First-principles data

| crystal | system | theory | remark | In 3d core-level shift with respect to the mean binding energy in the interior of a-InGaZnO₄ without the defect [eV] |
|---|---|---|---|---|
| amorphous SiO2 on amorphous InGaZnO4 (model 2) | In atom (bonded to 6 O at 2.01 to 2.48 Å; 1.6 Å from the defect's centre; 2.5 Å into the amorphous InGaZnO4 from the interface) at a Ga vacancy with added H (charge 0; 1.3 Å into the amorphous InGaZnO4 from the interface) in a stack | HSE06 ΔSCF | atoms' shifts narrowly missed their lab check; one small model of the interface; includes a wider rearrangement of the stack; atoms move off their sites | 0.32 |